Relaxed structures from a DFT study of La on Zr's site next to N on O's site in ZrO2 (P21/c)

They can include metastable forms and reference structures, such as a clean host or a free molecule. Learned potentials proposed many of the starting structures, and made any amorphous part.

A periodic cell (LaNO95Zr47, charge +3, net moment 1 μB), relaxed in HSE06:
144
Lattice="-4.2653 -10.3944 -5.2491 4.2653 -10.3944 5.2491 -11.1837 5.1972 5.2491" pbc="T T T"
Zr -3.331 -10.155 -3.697
O -4.94 -9.057 -2.733
O -4.491 -11.739 -2.477
O -4.468 -6.509 -2.524
O -7.728 -9.479 -1.912
O -2.602 -14.696 -1.847
O -2.588 -9.452 -1.849
Zr -6.04 -10.607 -1.543
Zr -6.106 -5.469 -1.544
Zr -3.801 -13.209 -1.085
Zr -8.971 -8.036 -1.106
Zr -3.833 -7.995 -1.109
O -2.072 -17.356 -0.829
O -7.256 -12.064 -0.797
O -2.108 -12.092 -0.771
O -12.441 -6.872 -0.777
O -7.299 -6.884 -0.766
O -2.177 -6.733 -0.768
O -5.37 -14.324 -0.116
O -0.211 -14.283 -0.116
O -10.532 -9.13 -0.107
O -5.389 -9.137 -0.145
O -0.31 -9.066 -0.143
O -5.5 -3.972 -0.09
O -0.239 -3.954 -0.132
O -10.52 -3.926 -0.122
O -0.054 -19.353 0.019
O -4.92 -11.66 0.119
O -10.09 -6.477 0.125
O -4.953 -6.463 0.103
O -8.166 -8.754 0.721
O -3.097 -3.517 0.686
O -3.034 -13.912 0.789
O -3.085 -8.649 0.759
O -13.22 -3.528 0.777
O -8.208 -3.525 0.79
Zr -1.339 -17.968 1.099
Zr -6.49 -12.765 1.09
Zr -1.371 -12.783 1.095
Zr -11.645 -7.587 1.105
Zr -6.508 -7.592 1.094
Zr -1.428 -7.479 1.08
Zr -11.599 -2.386 1.115
Zr -1.301 -2.466 1.165
Zr -6.551 -2.406 1.158
Zr 0.901 -15.412 1.445
Zr -4.276 -15.37 1.532
Zr -9.397 -10.157 1.538
Zr -4.259 -10.17 1.491
Zr 0.576 -10.043 1.464
Zr -9.403 -5.008 1.533
Zr -4.287 -4.984 1.54
Zr 0.929 -4.995 1.529
Zr -4.239 0.22 1.52
O -2.52 -0.935 1.706
O -2.572 -16.516 1.834
O -2.55 -11.272 1.817
O -7.722 -11.327 1.879
O -7.756 -6.206 1.939
O -12.855 -6.121 1.866
O -2.587 -6.062 1.872
O -7.687 -0.923 1.879
O -5.827 -14.253 2.506
O -10.968 -9.053 2.517
O -5.813 -9.052 2.486
O -0.881 -8.989 2.455
O -10.944 -3.893 2.519
O -5.835 -3.873 2.52
O -0.666 -3.868 2.51
O -5.821 1.323 2.512
O -0.606 -14.291 2.552
O -5.36 -11.722 2.732
O -0.268 -11.721 2.745
O -5.366 -6.519 2.727
O -0.233 -6.501 2.738
O -5.354 -1.332 2.748
O -5.365 -16.927 2.751
O -10.495 -11.669 2.759
O -10.516 -6.533 2.765
O -10.466 -1.395 2.758
N 2.422 -13.092 3.074
O 1.889 -14.315 3.281
O 1.345 -9.562 3.29
O -8.625 -14.691 3.4
O -3.484 -14.681 3.392
O -3.527 -9.514 3.405
O -8.563 -9.368 3.357
O -8.6 -4.287 3.383
O -3.472 -4.255 3.377
O -8.604 0.906 3.423
Zr -6.929 -15.809 3.734
Zr -12.078 -10.605 3.71
Zr -6.902 -10.595 3.686
Zr -1.858 -10.587 3.733
Zr -12.098 -5.424 3.702
Zr -1.795 -5.397 3.743
Zr -11.933 -0.302 3.731
Zr -6.934 -5.429 3.754
Zr -6.916 -0.218 3.751
Zr -4.701 -13.215 4.143
Zr -9.725 -13.147 4.146
Zr -4.656 -7.98 4.116
Zr -4.684 -2.809 4.146
Zr -9.825 2.384 4.143
Zr 0.131 -13.203 4.234
O 2.152 -12.381 4.169
Zr -9.825 -7.994 4.167
Zr 0.407 -7.974 4.152
Zr -9.796 -2.879 4.16
O -2.98 -12.11 4.475
O -8.124 -11.997 4.523
O -2.969 -6.895 4.46
O -8.141 -1.721 4.48
O -8.241 -6.71 4.772
O -6.24 -9.111 5.117
O -1.112 -9.142 5.141
O -6.246 -3.948 5.119
O -5.766 -6.496 5.311
O -0.68 -11.692 5.375
O -10.956 -11.595 5.352
O -5.772 -11.646 5.363
O -0.657 -6.469 5.378
O -10.982 -6.423 5.399
O -10.933 -1.287 5.363
O -5.806 -1.265 5.377
O -10.989 3.872 5.449
O -9.011 -8.803 5.958
O 1.284 -8.763 5.951
O -3.916 -8.706 6.019
O -3.896 -3.518 6.001
O -9.079 1.682 6.016
O -9.06 -3.674 6.053
Zr -7.241 -7.751 6.287
Zr -7.35 -2.366 6.332
Zr -2.225 -7.583 6.367
Zr -5.095 -4.984 6.738
Zr -5.06 -10.201 6.764
O -3.424 -6.111 7.092
O -8.583 -0.932 7.088
O -8.588 -11.298 7.167
O -6.624 -9.178 7.746
O -6.567 -3.743 7.69
O -6.32 -6.586 7.833
La -7.821 -5.152 9.027

A periodic cell (LaNO95Zr47, charge +1, net moment 1 μB), relaxed in HSE06:
144
Lattice="-4.2653 -10.3944 -5.2491 4.2653 -10.3944 5.2491 -11.1837 5.1972 5.2491" pbc="T T T"
Zr -3.35 -10.166 -3.716
O -4.947 -9.059 -2.731
O -4.493 -11.723 -2.482
O -4.491 -6.53 -2.513
O -7.734 -9.45 -1.886
O -2.611 -14.689 -1.846
O -2.613 -9.487 -1.843
O -2.628 -4.356 -1.822
Zr -6.043 -10.601 -1.539
Zr -6.061 -5.42 -1.536
Zr -3.827 -13.211 -1.108
Zr -8.953 -8.012 -1.096
Zr -3.839 -8.014 -1.105
O -2.106 -17.308 -0.795
O -7.254 -12.062 -0.774
O -2.143 -12.096 -0.792
O -12.393 -6.903 -0.787
O -2.133 -6.897 -0.794
O -7.304 -6.825 -0.713
O -0.281 -9.094 -0.155
O -5.399 -14.316 -0.116
O -0.22 -14.301 -0.127
O -10.515 -9.119 -0.109
O -5.406 -9.128 -0.124
O -0.215 -3.957 -0.112
O -10.508 -3.93 -0.118
O -5.401 -3.95 -0.117
O -0.106 -19.396 -0.012
O -4.924 -11.655 0.13
O -10.071 -6.461 0.143
O -4.938 -6.471 0.107
O -3.056 -13.919 0.771
O -8.169 -8.733 0.75
O -3.092 -8.68 0.782
O -8.155 -3.566 0.768
O -13.25 -3.524 0.779
O -3.085 -3.51 0.823
Zr -1.332 -17.964 1.098
Zr -6.482 -12.761 1.108
Zr -1.386 -12.782 1.107
Zr -11.636 -7.578 1.101
Zr -6.499 -7.586 1.105
Zr -1.401 -7.533 1.088
Zr -11.608 -2.388 1.108
Zr -6.476 -2.393 1.077
Zr -1.348 -2.409 1.096
Zr 0.688 -10.072 1.419
Zr -4.265 -15.374 1.531
Zr 0.925 -15.374 1.542
Zr -4.257 -10.177 1.517
Zr -9.397 -10.149 1.544
Zr -4.255 -4.99 1.509
Zr 0.895 -4.984 1.525
Zr -4.235 0.223 1.507
Zr -9.391 -4.992 1.55
O -2.565 -11.306 1.844
O -12.83 -6.102 1.842
O -2.562 -6.074 1.844
O -7.667 -0.922 1.841
O -2.538 -0.901 1.81
O -2.586 -16.531 1.859
O -7.713 -11.287 1.872
O -7.784 -6.258 2.052
O -5.822 -14.254 2.511
O -0.676 -14.263 2.491
O -5.812 -9.054 2.498
O -10.97 -9.049 2.529
O -0.862 -9.024 2.463
O -10.935 -3.887 2.508
O -5.837 -3.886 2.506
O -0.683 -3.87 2.506
O -5.818 1.328 2.501
O -5.372 -11.728 2.746
O -0.207 -11.711 2.714
O -5.351 -6.52 2.715
O -0.228 -6.511 2.741
O -10.492 -1.354 2.744
O -5.343 -1.346 2.736
O -5.372 -16.928 2.758
O -10.498 -11.663 2.767
O -10.51 -6.543 2.779
O 1.429 -9.445 3.227
O -8.639 -14.707 3.412
O -3.477 -14.671 3.383
O -3.514 -9.531 3.429
O -8.576 -9.34 3.414
O -3.512 -4.306 3.429
O -8.577 -4.241 3.379
O -8.604 0.89 3.411
Zr -6.932 -15.806 3.736
Zr -12.103 -10.623 3.726
Zr -6.915 -10.606 3.708
Zr -1.788 -10.616 3.723
Zr -12.12 -5.428 3.704
Zr -1.792 -5.393 3.733
Zr -6.851 -5.319 3.687
Zr -12.086 -0.244 3.734
Zr -6.897 -0.21 3.729
Zr -4.687 -13.225 4.149
Zr -4.652 -8.007 4.116
Zr 0.406 -7.987 4.136
Zr -9.817 -2.806 4.141
Zr -9.783 -13.167 4.157
Zr 0.437 -13.235 4.151
Zr -9.932 -8.031 4.176
Zr -4.659 -2.79 4.154
Zr -9.82 2.362 4.175
O 2.154 -12.29 4.438
O -2.975 -6.909 4.448
O -2.989 -12.098 4.473
O -8.121 -12.043 4.481
O -8.122 -1.68 4.454
O -8.427 -6.463 4.961
O -6.245 -9.132 5.108
O -1.122 -9.127 5.132
O -6.232 -3.908 5.114
O -5.841 -6.474 5.276
O -5.775 -11.659 5.367
O -0.654 -11.664 5.353
O -10.96 -11.61 5.375
O -0.674 -6.455 5.378
O -11.056 -6.449 5.351
O -10.966 -1.273 5.365
O -5.792 -1.24 5.377
O -10.889 3.871 5.459
O 1.273 -8.763 5.946
O -9.038 -8.675 6.044
O -3.957 -8.674 6.044
O -9.096 -3.49 6.01
O -3.909 -3.484 6.036
O -9.047 1.667 6.031
N -8.595 -6.108 6.272
Zr -7.367 -2.343 6.333
Zr -7.179 -7.753 6.372
Zr -2.232 -7.58 6.361
Zr -5.103 -4.968 6.749
Zr -5.07 -10.229 6.788
O -8.563 -11.302 7.089
O -3.409 -6.076 7.068
O -8.583 -0.908 7.096
O -6.583 -3.749 7.678
O -6.672 -9.148 7.78
O -6.18 -6.637 7.874
La -7.855 -5.316 8.984

A periodic cell (LaNO95Zr47), relaxed in HSE06:
144
Lattice="-4.2653 -10.3944 -5.2491 4.2653 -10.3944 5.2491 -11.1837 5.1972 5.2491" pbc="T T T"
Zr -3.411 -10.379 -3.546
O -4.97 -9.094 -2.675
O -4.471 -6.549 -2.515
O -4.524 -11.767 -2.41
O -2.629 -14.72 -1.812
O -7.771 -9.499 -1.844
O -2.598 -9.539 -1.774
O -2.632 -4.355 -1.827
Zr -6.084 -10.61 -1.481
Zr -6.046 -5.426 -1.534
Zr -3.819 -13.243 -1.054
Zr -8.954 -8.005 -1.106
Zr -3.821 -8.037 -1.092
O -2.035 -17.352 -0.799
O -7.269 -12.098 -0.768
O -2.113 -12.111 -0.802
O -12.399 -6.902 -0.794
O -7.241 -6.915 -0.801
O -2.105 -6.929 -0.801
O -5.394 -14.337 -0.097
O -0.242 -14.285 -0.131
O -10.522 -9.117 -0.13
O -5.403 -9.142 -0.087
O -0.225 -9.138 -0.125
O -5.416 -3.952 -0.122
O -0.234 -3.989 -0.101
O -10.565 -3.917 -0.099
O -10.061 -6.454 0.112
O -4.922 -6.478 0.107
O -4.941 -11.669 0.164
O -3.055 -13.894 0.815
O -8.193 -8.685 0.787
O -3.088 -8.682 0.803
O -3.105 -3.552 0.822
O -8.226 -3.469 0.805
O -13.849 -3.361 0.827
Zr -1.272 -17.957 1.119
Zr -6.503 -12.782 1.119
Zr -1.34 -12.778 1.097
Zr -11.628 -7.588 1.081
Zr -6.492 -7.579 1.096
Zr -1.368 -7.583 1.103
Zr -1.402 -2.459 1.122
Zr -6.491 -2.376 1.089
Zr -11.548 -2.31 1.124
Zr -4.254 -15.381 1.544
Zr 0.907 -15.357 1.512
Zr -9.397 -10.157 1.512
Zr -4.254 -10.184 1.543
Zr 0.879 -10.17 1.493
Zr -9.408 -4.98 1.524
Zr -4.286 -5.01 1.532
Zr 0.895 -4.994 1.524
Zr -4.223 0.215 1.509
O -2.541 -16.5 1.825
O -2.555 -11.294 1.83
O -12.782 -6.055 1.821
O -7.686 -6.07 1.805
O -2.556 -6.102 1.844
O -7.675 -0.866 1.815
O -2.536 -0.916 1.849
O -7.718 -11.314 1.866
O -5.81 -14.253 2.523
O -0.68 -14.276 2.488
O -5.835 -9.06 2.519
O -0.801 -9.06 2.476
O -10.961 -9.038 2.498
O -5.835 -3.865 2.494
O -0.679 -3.895 2.528
O -11.01 -3.839 2.496
O -5.808 1.337 2.494
O -5.352 -16.928 2.748
O -0.225 -11.741 2.728
O -10.51 -11.633 2.7
O -10.49 -6.523 2.739
O -5.373 -6.544 2.738
O -0.216 -6.532 2.743
O -10.496 -1.326 2.735
O -5.352 -1.338 2.725
O -5.375 -11.724 2.775
O 1.471 -9.426 3.306
O -8.596 -14.663 3.42
O -3.5 -14.718 3.435
O -8.637 -9.509 3.412
O -3.518 -9.524 3.445
O -8.672 -4.319 3.412
O -3.507 -4.319 3.428
O -8.632 0.906 3.421
Zr -6.934 -15.809 3.725
Zr -12.089 -10.589 3.728
Zr -6.906 -10.572 3.725
Zr -1.774 -10.602 3.709
Zr -12.056 -5.428 3.745
Zr -6.943 -5.414 3.714
Zr -1.796 -5.416 3.724
Zr -12.099 -0.229 3.732
Zr -6.915 -0.207 3.698
Zr -9.734 -13.07 3.979
Zr -9.831 -8.011 4.145
Zr 0.436 -7.982 4.149
Zr -4.7 -2.825 4.139
Zr -4.681 -13.215 4.156
Zr 0.439 -13.236 4.156
Zr -4.691 -8.007 4.155
Zr -9.843 -2.815 4.154
Zr -9.859 2.376 4.164
O -2.978 -12.114 4.444
O -8.109 -6.929 4.422
O -8.133 -1.693 4.418
O 2.129 -12.264 4.514
O -8.047 -12.1 4.508
O -2.971 -6.917 4.455
O -6.247 -9.124 5.143
O -1.083 -9.119 5.145
O -6.265 -3.93 5.093
O -10.943 -11.563 5.327
O -10.969 -6.47 5.345
O -5.798 -6.446 5.341
O -5.801 -1.246 5.341
N -10.828 -14.183 5.387
O -0.656 -11.657 5.359
O -5.775 -11.645 5.411
O -0.648 -6.455 5.381
O -10.955 -1.29 5.367
O -10.919 3.776 5.534
O 1.352 -8.785 5.976
O -9.071 -8.709 6.029
O -9.067 -3.487 6.008
O -3.935 -3.493 6.032
O -3.931 -8.659 6.054
O -9.061 1.683 6.053
Zr -7.379 -2.346 6.298
Zr -2.218 -7.572 6.353
Zr -7.374 -7.548 6.36
Zr -5.118 -10.133 6.795
Zr -5.12 -4.989 6.753
O -8.618 -6.106 6.98
O -8.568 -11.323 7.076
O -3.387 -6.06 7.069
O -8.584 -0.897 7.082
O -6.581 -3.726 7.67
O -6.727 -9.072 7.774
O -6.139 -6.579 7.936
La -7.803 -5.272 9.098

A periodic cell (LaNO95Zr47, charge +3, net moment 1 μB), relaxed in DD-r2SCAN (20.6% exact exchange):
144
Lattice="-4.2734 -10.3983 -5.2344 4.2734 -10.3983 5.2344 -11.1317 5.1992 5.2344" pbc="T T T"
Zr -3.334 -10.165 -3.688
O -4.94 -9.056 -2.721
O -4.476 -11.743 -2.479
O -4.452 -6.513 -2.519
O -7.726 -9.505 -1.889
O -2.617 -14.731 -1.816
O -2.601 -9.478 -1.823
Zr -6.024 -10.606 -1.54
Zr -6.088 -5.466 -1.54
Zr -3.794 -13.208 -1.083
Zr -8.948 -8.034 -1.103
Zr -3.823 -7.994 -1.105
O -2.041 -17.402 -0.858
O -7.217 -12.092 -0.816
O -2.084 -12.123 -0.791
O -12.384 -6.901 -0.796
O -7.256 -6.913 -0.789
O -2.16 -6.748 -0.777
O -5.36 -14.332 -0.111
O -0.215 -14.293 -0.109
O -10.507 -9.136 -0.1
O -5.375 -9.142 -0.14
O -0.312 -9.071 -0.135
O -5.486 -3.976 -0.084
O -0.243 -3.957 -0.128
O -10.493 -3.929 -0.117
O -0.055 -19.365 0.025
O -4.894 -11.662 0.111
O -10.048 -6.478 0.119
O -4.929 -6.462 0.1
O -8.15 -8.737 0.733
O -3.093 -3.505 0.703
O -3.042 -13.887 0.811
O -3.087 -8.628 0.78
O -13.19 -3.509 0.794
O -8.195 -3.502 0.807
Zr -1.326 -17.98 1.097
Zr -6.462 -12.775 1.087
Zr -1.359 -12.795 1.093
Zr -11.602 -7.596 1.103
Zr -6.478 -7.602 1.09
Zr -1.414 -7.486 1.079
Zr -11.555 -2.391 1.111
Zr -1.291 -2.468 1.159
Zr -6.525 -2.411 1.157
Zr 0.908 -15.422 1.443
Zr -4.256 -15.381 1.527
Zr -9.361 -10.165 1.533
Zr -4.235 -10.181 1.486
Zr 0.579 -10.057 1.466
Zr -9.369 -5.014 1.528
Zr -4.267 -4.992 1.538
Zr 0.934 -5 1.524
Zr -4.222 0.215 1.516
O -2.488 -0.913 1.679
O -2.531 -16.492 1.801
O -2.506 -11.246 1.788
O -12.789 -6.1 1.84
O -2.551 -6.04 1.85
O -7.632 -0.893 1.849
O -7.672 -11.309 1.854
O -7.709 -6.191 1.916
O -5.805 -14.256 2.504
O -0.598 -14.299 2.549
O -10.931 -9.056 2.518
O -5.786 -9.053 2.481
O -0.874 -8.989 2.456
O -10.907 -3.891 2.518
O -5.813 -3.872 2.518
O -0.658 -3.867 2.509
O -5.799 1.326 2.512
O -5.327 -16.935 2.736
O -10.442 -11.673 2.748
O -5.321 -11.729 2.717
O -0.248 -11.738 2.731
O -5.331 -6.525 2.717
O -0.21 -6.507 2.724
O -10.412 -1.395 2.743
O -5.318 -1.335 2.737
O -10.465 -6.537 2.752
N 2.435 -13.102 3.076
O 1.898 -14.326 3.281
O 1.319 -9.605 3.313
O -8.602 -14.722 3.414
O -3.478 -14.714 3.404
O -3.521 -9.551 3.423
O -8.529 -9.381 3.359
O -8.574 -4.306 3.389
O -3.465 -4.283 3.393
O -8.584 0.879 3.437
Zr -6.889 -15.809 3.724
Zr -12.026 -10.607 3.701
Zr -6.861 -10.594 3.675
Zr -1.831 -10.587 3.726
Zr -12.045 -5.421 3.692
Zr -6.895 -5.425 3.744
Zr -1.77 -5.394 3.733
Zr -11.878 -0.296 3.718
Zr -6.879 -0.213 3.742
Zr -4.668 -13.216 4.129
Zr -9.682 -13.149 4.135
Zr -4.622 -7.981 4.103
Zr 0.422 -7.974 4.139
Zr -9.751 -2.876 4.149
Zr -4.653 -2.805 4.136
Zr -9.78 2.393 4.131
Zr 0.149 -13.206 4.223
O 2.171 -12.394 4.174
Zr -9.781 -7.992 4.156
O -2.927 -12.146 4.436
O -2.919 -6.925 4.425
O -8.08 -1.746 4.449
O -8.064 -12.02 4.492
O -8.193 -6.715 4.753
O -6.204 -9.117 5.104
O -1.097 -9.146 5.134
O -6.212 -3.952 5.111
O -10.893 -11.601 5.332
O -5.722 -11.648 5.341
O -5.72 -6.496 5.294
O -10.868 -1.287 5.343
O -0.651 -11.691 5.358
O -0.623 -6.469 5.357
O -10.923 -6.426 5.377
O -5.758 -1.264 5.358
O -10.922 3.872 5.424
O -8.968 -8.792 5.951
O -3.898 -8.681 6.026
O 1.288 -8.741 5.955
O -3.876 -3.494 6.006
O -9.045 1.708 6.023
O -9.014 -3.669 6.061
Zr -7.194 -7.753 6.271
Zr -7.298 -2.371 6.316
Zr -2.189 -7.591 6.35
Zr -5.019 -10.207 6.744
Zr -5.053 -4.99 6.722
O -8.511 -0.908 7.047
O -8.52 -11.288 7.135
O -3.364 -6.086 7.051
O -6.577 -9.176 7.726
O -6.518 -3.739 7.675
O -6.267 -6.586 7.811
La -7.777 -5.149 9.005

A periodic cell (LaNO95Zr47, charge +1, net moment 1 μB), relaxed in DD-r2SCAN (20.6% exact exchange):
144
Lattice="-4.2734 -10.3983 -5.2344 4.2734 -10.3983 5.2344 -11.1317 5.1992 5.2344" pbc="T T T"
Zr -3.355 -10.176 -3.706
O -4.95 -9.059 -2.72
O -4.482 -11.731 -2.484
O -4.481 -6.536 -2.514
O -7.734 -9.479 -1.865
O -2.63 -14.725 -1.816
O -2.634 -9.522 -1.813
O -2.653 -4.396 -1.788
Zr -6.029 -10.6 -1.539
Zr -6.046 -5.416 -1.535
Zr -3.821 -13.211 -1.106
Zr -8.933 -8.011 -1.094
Zr -3.833 -8.013 -1.103
O -2.079 -17.349 -0.824
O -7.217 -12.094 -0.799
O -2.118 -12.132 -0.816
O -12.34 -6.931 -0.807
O -2.106 -6.933 -0.818
O -7.268 -6.849 -0.734
O -5.392 -14.325 -0.111
O -0.224 -14.309 -0.119
O -10.492 -9.126 -0.103
O -5.397 -9.136 -0.121
O -0.288 -9.1 -0.148
O -5.391 -3.954 -0.115
O -0.221 -3.965 -0.103
O -10.485 -3.934 -0.112
O -0.108 -19.407 -0.005
O -4.902 -11.658 0.121
O -10.033 -6.462 0.137
O -4.915 -6.471 0.1
O -3.065 -13.895 0.792
O -8.155 -8.719 0.761
O -3.103 -8.652 0.805
O -13.225 -3.499 0.801
O -8.14 -3.549 0.781
O -3.099 -3.47 0.849
Zr -1.322 -17.977 1.093
Zr -6.459 -12.772 1.103
Zr -1.376 -12.793 1.103
Zr -11.596 -7.587 1.099
Zr -6.472 -7.595 1.099
Zr -1.392 -7.54 1.083
Zr -11.567 -2.392 1.105
Zr -6.449 -2.4 1.074
Zr -1.337 -2.418 1.091
Zr 0.686 -10.083 1.419
Zr -4.25 -15.385 1.525
Zr 0.927 -15.387 1.539
Zr -9.364 -10.158 1.538
Zr -4.239 -10.186 1.51
Zr -9.36 -4.998 1.546
Zr -4.237 -4.994 1.502
Zr 0.899 -4.993 1.521
Zr -4.219 0.218 1.5
O -2.552 -16.51 1.826
O -7.666 -11.27 1.847
O -2.529 -11.28 1.811
O -12.766 -6.078 1.814
O -2.523 -6.041 1.809
O -7.618 -0.897 1.811
O -2.498 -0.87 1.77
O -7.745 -6.25 2.033
O -5.805 -14.256 2.509
O -0.671 -14.267 2.488
O -10.933 -9.052 2.528
O -5.79 -9.055 2.496
O -0.86 -9.021 2.461
O -10.902 -3.887 2.508
O -5.816 -3.883 2.502
O -0.677 -3.868 2.505
O -5.799 1.332 2.5
O -5.339 -16.936 2.743
O -5.336 -11.735 2.73
O -0.193 -11.723 2.7
O -5.319 -6.524 2.702
O -0.21 -6.517 2.726
O -10.441 -1.357 2.73
O -5.308 -1.347 2.721
O -10.447 -11.669 2.754
O -10.462 -6.548 2.766
O 1.403 -9.489 3.246
O -8.619 -14.738 3.423
O -3.471 -14.702 3.391
O -3.511 -9.563 3.443
O -8.544 -9.355 3.421
O -8.553 -4.259 3.384
O -3.509 -4.338 3.443
O -8.581 0.866 3.421
Zr -6.896 -15.808 3.726
Zr -12.05 -10.623 3.715
Zr -6.876 -10.607 3.697
Zr -1.768 -10.615 3.714
Zr -12.069 -5.426 3.693
Zr -1.771 -5.391 3.722
Zr -6.82 -5.323 3.681
Zr -12.035 -0.239 3.725
Zr -6.862 -0.207 3.718
Zr -9.741 -13.168 4.145
Zr -4.658 -13.226 4.135
Zr 0.452 -13.234 4.135
Zr -4.623 -8.006 4.103
Zr 0.418 -7.984 4.123
Zr -9.774 -2.803 4.131
Zr -4.632 -2.788 4.14
Zr -9.886 -8.026 4.169
Zr -9.777 2.369 4.164
O 2.196 -12.339 4.39
O -8.061 -12.071 4.447
O -2.943 -12.13 4.435
O -2.927 -6.941 4.409
O -8.064 -1.705 4.423
O -8.374 -6.476 4.932
O -6.214 -9.138 5.1
O -1.108 -9.133 5.124
O -6.202 -3.914 5.104
O -5.726 -11.661 5.345
O -0.622 -11.666 5.33
O -5.797 -6.477 5.259
O -10.998 -6.449 5.332
O -10.904 -1.273 5.344
O -10.898 -11.614 5.353
O -0.644 -6.456 5.356
O -5.744 -1.24 5.354
O -10.826 3.872 5.437
O 1.273 -8.739 5.949
O -3.941 -8.651 6.048
O -9.06 -3.476 6.018
O -3.893 -3.461 6.037
O -9.014 1.691 6.036
O -9.003 -8.654 6.055
N -8.536 -6.096 6.243
Zr -2.2 -7.588 6.343
Zr -7.318 -2.349 6.314
Zr -7.137 -7.759 6.36
Zr -5.063 -4.976 6.73
Zr -5.031 -10.236 6.768
O -8.489 -11.278 7.047
O -3.352 -6.053 7.025
O -8.51 -0.883 7.054
O -6.539 -3.747 7.661
O -6.629 -9.148 7.768
O -6.123 -6.639 7.85
La -7.804 -5.314 8.964

A periodic cell (LaNO95Zr47), relaxed in DD-r2SCAN (20.6% exact exchange):
144
Lattice="-4.2734 -10.3983 -5.2344 4.2734 -10.3983 5.2344 -11.1317 5.1992 5.2344" pbc="T T T"
Zr -3.401 -10.383 -3.539
O -4.969 -9.091 -2.667
O -4.459 -6.551 -2.518
O -4.512 -11.775 -2.415
O -2.651 -14.767 -1.773
O -7.778 -9.536 -1.812
O -2.657 -4.39 -1.795
O -2.615 -9.571 -1.743
Zr -6.068 -10.607 -1.483
Zr -6.03 -5.417 -1.533
Zr -3.812 -13.242 -1.054
Zr -8.932 -8 -1.105
Zr -3.814 -8.031 -1.092
O -1.985 -17.425 -0.849
O -7.224 -12.136 -0.803
O -2.087 -12.145 -0.832
O -2.079 -6.961 -0.83
O -12.345 -6.931 -0.817
O -7.199 -6.945 -0.83
O -5.386 -14.346 -0.093
O -0.247 -14.293 -0.126
O -10.499 -9.121 -0.125
O -5.394 -9.147 -0.085
O -0.23 -9.142 -0.119
O -5.405 -3.953 -0.118
O -0.238 -3.99 -0.093
O -10.538 -3.922 -0.095
O -10.021 -6.452 0.103
O -4.898 -6.473 0.097
O -4.916 -11.669 0.152
O -3.067 -13.863 0.837
O -8.186 -8.651 0.808
O -3.099 -8.649 0.823
O -8.215 -3.441 0.825
O -13.791 -3.343 0.845
O -3.122 -3.5 0.854
Zr -1.258 -17.967 1.114
Zr -6.475 -12.79 1.111
Zr -1.331 -12.787 1.092
Zr -11.587 -7.595 1.078
Zr -6.464 -7.582 1.09
Zr -1.357 -7.587 1.094
Zr -1.386 -2.461 1.116
Zr -6.464 -2.38 1.083
Zr -11.52 -2.321 1.116
Zr -4.236 -15.39 1.536
Zr 0.908 -15.365 1.507
Zr -9.361 -10.163 1.503
Zr -4.235 -10.19 1.534
Zr 0.881 -10.183 1.49
Zr -9.373 -4.984 1.518
Zr -4.266 -5.011 1.525
Zr 0.899 -5 1.519
Zr -4.208 0.214 1.502
O -2.499 -16.467 1.781
O -7.662 -11.283 1.828
O -2.518 -11.264 1.795
O -2.516 -6.065 1.806
O -12.71 -6.021 1.788
O -7.634 -6.041 1.775
O -2.49 -0.873 1.801
O -7.626 -0.839 1.785
O -5.79 -14.252 2.519
O -0.675 -14.278 2.486
O -5.813 -9.056 2.515
O -10.927 -9.041 2.498
O -0.8 -9.049 2.47
O -5.815 -3.861 2.493
O -0.672 -3.89 2.526
O -10.973 -3.837 2.495
O -5.789 1.344 2.493
O -5.317 -16.935 2.73
O -0.212 -11.753 2.707
O -10.458 -11.639 2.678
O -10.439 -6.53 2.724
O -5.337 -6.545 2.721
O -0.193 -6.535 2.726
O -10.451 -1.331 2.72
O -5.316 -1.338 2.706
O -5.339 -11.728 2.757
O -3.495 -14.75 3.447
O -8.573 -14.689 3.426
O -8.618 -9.541 3.426
O 1.406 -9.525 3.362
O -3.506 -4.354 3.445
O -8.654 -4.349 3.432
O -8.615 0.877 3.435
O -3.512 -9.554 3.457
Zr -6.897 -15.807 3.712
Zr -12.034 -10.589 3.712
Zr -6.867 -10.568 3.713
Zr -1.75 -10.597 3.696
Zr -12 -5.423 3.734
Zr -6.907 -5.41 3.704
Zr -1.773 -5.412 3.712
Zr -12.047 -0.221 3.719
Zr -6.878 -0.201 3.685
Zr -9.688 -13.066 3.965
Zr -4.652 -13.212 4.142
Zr 0.457 -13.23 4.141
Zr -9.785 -8.009 4.133
Zr -4.661 -8.003 4.141
Zr 0.452 -7.981 4.133
Zr -9.8 -2.807 4.144
Zr -4.67 -2.819 4.124
Zr -9.815 2.386 4.151
O -2.93 -12.143 4.405
O -8.045 -6.961 4.384
O -2.922 -6.949 4.414
O -8.069 -1.724 4.379
O 2.179 -12.312 4.46
O -7.984 -12.127 4.467
O -6.216 -9.129 5.134
O -1.071 -9.121 5.136
O -6.235 -3.932 5.085
O -0.622 -11.655 5.332
O -10.876 -11.562 5.299
O -10.907 -6.469 5.324
O -5.751 -6.445 5.319
O -10.894 -1.283 5.342
O -5.752 -1.241 5.314
N -10.761 -14.178 5.384
O -5.733 -11.649 5.388
O -0.614 -6.455 5.355
O -10.854 3.788 5.508
O -9.04 -8.678 6.039
O 1.344 -8.742 5.992
O -3.921 -3.459 6.037
O -9.046 -3.448 6.036
O -3.916 -8.634 6.06
O -9.03 1.717 6.064
Zr -7.324 -7.552 6.343
Zr -2.185 -7.579 6.332
Zr -7.329 -2.349 6.279
Zr -5.079 -4.992 6.733
Zr -5.079 -10.144 6.775
O -8.536 -6.065 6.928
O -8.499 -11.297 7.03
O -3.33 -6.033 7.022
O -8.505 -0.858 7.031
O -6.538 -3.722 7.655
O -6.685 -9.071 7.757
O -6.084 -6.58 7.91
La -7.75 -5.258 9.081
